Within GGA-PBEsol, vanadium at the niobium position in trigonal Hf2Zr3NbN6 (space group P3m1) (1 in 4) is found to have a lattice parameter a of 3.108 Å, a lattice constant c of 16.28 Å, an average distance from the impurity site to the 6 nearest atoms of 2.185 Å and an atomic volume change ΔΩ/Ω_0 of -0.625 %.

Ba2SrSn3O9 (space group P-3m1) was studied in r2SCAN meta-GGA, where its lattice parameter a equals 5.819 Å and its lattice constant c equals 7.119 Å.

tetragonal TeSe (space group P4/mmm) was studied in GGA-PBEsol, where its lattice parameter a equals 2.922 Å, its lattice constant c equals 3.095 Å, its density ρ equals 6.491 g/cm³, its mean distance to the closest neighbouring atom equals 2.922 Å, its Te–neighbour distance averaged over the 6 closest atoms equals 2.980 Å and its Se–neighbour distance averaged over the 6 closest atoms equals 2.980 Å.

Within GGA-PBEsol, monoclinic In4PAsSb2 (space group Pm) is found to have a lattice parameter a of 7.251 Å, a unit cell dimension b of 4.404 Å, a lattice constant c of 7.643 Å, a density ρ of 5.502 g/cm³, a mean distance to the closest neighbouring atom of 2.644 Å and an In–neighbour distance averaged over the 4 closest atoms of 2.709 Å.

tetragonal TaNiAl2 (space group I-4m2) was studied in GGA-PBE, where its lattice parameter a equals 3.809 Å, its lattice constant c equals 8.172 Å, its density ρ equals 8.226 g/cm³, its mean distance to the closest neighbouring atom equals 2.693 Å and its shortest nearest-neighbor distance equals 2.693 Å.

orthorhombic PdSeS (space group Pca2_1) was studied in GGA-PBEsol, where its lattice parameter a equals 5.719 Å, its unit cell dimension b equals 5.633 Å, its lattice constant c equals 7.337 Å, its density ρ equals 6.111 g/cm³, its mean distance to the closest neighbouring atom equals 2.277 Å and its Se–neighbour distance averaged over the 3 closest atoms equals 2.379 Å.

Within GGA-PBEsol, the point defect S(N) (next to 4 Ge) in cubic Ge5SiN8 (space group F-43m) (1 in 16) is found to have a lattice parameter a of 8.294 Å, an average distance from the impurity site to the 4 nearest atoms of 2.299 Å and an atomic volume change ΔΩ/Ω_0 of 4.683 %.

Within GGA-PBEsol, orthorhombic ZrGaH3 (space group Cmcm) is found to have a lattice parameter a of 3.511 Å, a unit cell dimension b of 10.66 Å, a lattice constant c of 5.419 Å, a density ρ of 5.369 g/cm³, a mean distance to the closest neighbouring atom of 1.877 Å and a shortest nearest-neighbor distance of 1.806 Å.